DFT results

Within r²SCAN, intermetallic Au$_2$AgSn [#187] is found to have an E$_{form}$ of 0.0 eV per atom. MoSi2-type HfPd$_2$ was studied in PBE, where its N(E) within ~0.2 eV of E$_F$ equals 0.609 states/eV per atom and its ⟨v$_F$⟩ equals 4.173 10⁵ m/s. Within HSE06@PBE, KInP$_2$O$_7$ [#5] is found to have a calculated direct band gap of 5.850 eV. Within PBE, the tantalum niobium nitride Ta$_2$NbN$_3$ [#174] (-2.25% biaxial strain in the (10-10) plane, other dimensions held) is found to have a ΔE vs. the undeformed cell of 28.36 meV per atom and an avg. in-plane stress (+ = tension) of -18.11 GPa.